Crystal  Symmetry  Case  Functional  Remark  Result
tetragonal VMnAl2  P4/mmm, No. 123  rhenium incorporated on the manganese sublattice, on 1 of 8 sublattice sites  BLYP  -  D(E) averaged from about 0.4 eV below to about 0.4 eV above EF 0.710 states/eV per atom; spin polarisation in the vicinity of the Fermi level -2.67 %; net spin magnetic moment per cell 18.11 μ_B; max. atomic spin moment ms 2.510 μ_B
tetragonal Ti3Mo2Pt  P4/mmm, No. 123  -  DFT-HSE06  -  D(E) averaged from about 0.4 eV below to about 0.4 eV above EF 0.786 states/eV per atom
orthorhombic Li2Tl  Cmcm, No. 63  -  AM05  -  D(E) averaged from about 0.4 eV below to about 0.4 eV above EF 0.296 states/eV per atom
Hf5TiC2N4  C2/m  -  DFT (LDA)  -  D(E) averaged from about 0.4 eV below to about 0.4 eV above EF 0.285 states/eV per atom
tetragonal La2Au4Ga3Sb  P-4m2, No. 115  neutral antisite gallium on the gold sublattice (site 2 of 3), cell size N_atoms = 30  DFT-PBEsol  -  D(E) averaged from about 0.4 eV below to about 0.4 eV above EF 0.442 states/eV per atom
monoclinic Au8CdCu5Zn2  Cm, No. 8  dopants close together  DFT-r2SCAN  -  D(E) averaged from about 0.4 eV below to about 0.4 eV above EF 0.292 states/eV per atom; pair interaction energy E_int (negative values indicate attraction) -0.215 eV
orthorhombic molybdenum diphosphide (MoP2)  Cmc21, No. 36  aluminum incorporated on the molybdenum sublattice, on 1 of 12 sublattice sites  DFT-HSE06  -  D(E) averaged from about 0.4 eV below to about 0.4 eV above EF 0.129 states/eV per atom
D022 NbAl3  I4/mmm  -  DFT-HSE06  -  D(E) averaged from about 0.4 eV below to about 0.4 eV above EF 0.121 states/eV per atom
Bi2Te3-type In2Te3  R-3m  -  DFT-r2SCAN  -  D(E) averaged from about 0.4 eV below to about 0.4 eV above EF 0.288 states/eV per atom
tetragonal ordered ZrIn0.5Al0.5  I-4m2, No. 119  -  r2SCAN+D3(BJ)  -  D(E) averaged from about 0.4 eV below to about 0.4 eV above EF 0.568 states/eV per atom
monoclinic Mg2B  C2/m, No. 12  phosphorus incorporated on the boron sublattice, on 1 of 18 sublattice sites  DFT-PBEsol  -  D(E) averaged from about 0.4 eV below to about 0.4 eV above EF 0.303 states/eV per atom
cubic ordered Ba0.75Ca0.25  Fm-3m, No. 225  neutral calcium vacancy, cell size N_atoms = 32  DFT-HSE06  -  D(E) averaged from about 0.4 eV below to about 0.4 eV above EF 1.312 states/eV per atom
1T-tantalum disulfide  -  -  MS-B86bl  -  D(E) averaged from about 0.4 eV below to about 0.4 eV above EF 0.455 states/eV per atom
Mo2RhPt  P4/mmm  neutral Pt-on-Mo antisite, 32-atom cell  HISS  -  D(E) averaged from about 0.4 eV below to about 0.4 eV above EF 0.477 states/eV per atom
ScTiCu4GaAl  P4/mmm  -  DFT-HSE06  -  D(E) averaged from about 0.4 eV below to about 0.4 eV above EF 0.229 states/eV per atom
orthorhombic ordered EuZn2Si0.5Ge1.5  Amm2, No. 38  -  PBEsol+D3(BJ)+U  -  D(E) averaged from about 0.4 eV below to about 0.4 eV above EF 0.311 states/eV per atom; spin polarisation in the vicinity of the Fermi level 11.12 %; max. atomic spin moment ms 6.729 μ_B
tetragonal CaY2Cu  P4/mmm, No. 123  -  DFT-PBEsol  -  D(E) averaged from about 0.4 eV below to about 0.4 eV above EF 1.261 states/eV per atom
trigonal Ta2TiSi3C6  P3m1, No. 156  -  DFT-HSE06  -  D(E) averaged from about 0.4 eV below to about 0.4 eV above EF 0.251 states/eV per atom
Mg3Ir2RhIn3  P-62m  neutral In vacancy, 27-atom cell  r2SCAN+SOC  -  D(E) averaged from about 0.4 eV below to about 0.4 eV above EF 0.434 states/eV per atom
tetragonal Y5Al3C4  P4/mbm, No. 127  phosphorus incorporated on the carbon sublattice (next to 1 Al), on 1 of 16 sublattice sites  HISS  -  D(E) averaged from about 0.4 eV below to about 0.4 eV above EF 0.212 states/eV per atom
tetragonal V2MoPd  P4/nmm, No. 129  -  DFT-HSE06  doubtful: the average over energy may be far from the value at the Fermi level itself, and can even change the other way  D(E) averaged from about 0.4 eV below to about 0.4 eV above EF 0.534 states/eV per atom
hexagonal Y2Co3Ge  P63/mmc, No. 194  neutral yttrium vacancy, cell size N_atoms = 36  v2-sregTM  -  D(E) averaged from about 0.4 eV below to about 0.4 eV above EF 0.839 states/eV per atom; spin polarisation in the vicinity of the Fermi level -36.10 %; net spin magnetic moment per cell 16.97 μ_B; max. atomic spin moment ms 1.285 μ_B
WRuGe2  Fm-3m  -  WC  -  D(E) averaged from about 0.4 eV below to about 0.4 eV above EF 1.089 states/eV per atom
Nb2TiVO8  Imm2  -  DFT-PBEsol  -  D(E) averaged from about 0.4 eV below to about 0.4 eV above EF 0.454 states/eV per atom; spin polarisation in the vicinity of the Fermi level 50.48 %; Hill shear modulus 95.43 GPa; E_VRH 249.2 GPa; max. atomic spin moment ms 1.545 μ_B; Poisson's ratio from the Hill-averaged bulk and shear moduli 0.306
orthorhombic Cu5Al2Ga  Fmmm, No. 69  -  DFT-PBEsol  -  D(E) averaged from about 0.4 eV below to about 0.4 eV above EF 0.210 states/eV per atom
orthorhombic ordered TaW1.5Mo1.5  Pmm2, No. 25  neutral tantalum vacancy (next to 4 Mo, 4 Ta and 6 W), cell size N_atoms = 32  DFT-PBEsol  -  D(E) averaged from about 0.4 eV below to about 0.4 eV above EF 0.574 states/eV per atom
monoclinic Hf6O  C2/m, No. 12  nitrogen incorporated on the oxygen sublattice, on 1 of 4 sublattice sites  DFT-r2SCAN  -  D(E) averaged from about 0.4 eV below to about 0.4 eV above EF 0.590 states/eV per atom
hexagonal Mg3Zr4  P63/m, No. 176  -  DFT-PBEsol  -  D(E) averaged from about 0.4 eV below to about 0.4 eV above EF 0.880 states/eV per atom
NiAs-type SnCu  -  iron incorporated on the tin sublattice, on 1 of 16 sublattice sites  DFT-r2SCAN  -  D(E) averaged from about 0.4 eV below to about 0.4 eV above EF 0.352 states/eV per atom; spin polarisation in the vicinity of the Fermi level -16.09 %; net spin magnetic moment per cell 3.321 μ_B; max. atomic spin moment ms 3.377 μ_B
orthorhombic NbCoB2  Pnma, No. 62  rhodium incorporated on the cobalt sublattice, on 1 of 8 sublattice sites  vdW-DF2  -  D(E) averaged from about 0.4 eV below to about 0.4 eV above EF 0.543 states/eV per atom
monoclinic Ag5Cu6Al  Cm, No. 8  neutral hydrogen interstitial, cell size N_atoms = 36  r2SCAN+SOC  -  D(E) averaged from about 0.4 eV below to about 0.4 eV above EF 0.256 states/eV per atom
β-Ti3Au  -  -  optB88-vdW  -  D(E) averaged from about 0.4 eV below to about 0.4 eV above EF 1.153 states/eV per atom